DFT results

compound  method  shortest Rh-Al distance (adsorbate Rh, surface Al) [Å]  d_min(Rh_ads-Rh_surf) [Å]  shortest Cl-Rh distance (adsorbate Cl, surface Rh) [Å]  adsorbate Rh–C bond length [Å]  intra-adsorbate C–C bond length [Å]  adsorbate Rh–Cl bond length [Å]
Rh(C2H5)Cl2 on the Al/Rh-terminated (110) surface of RhAl  rev-vdW-DF2  2.44  2.90  2.42  2.12  1.51  2.38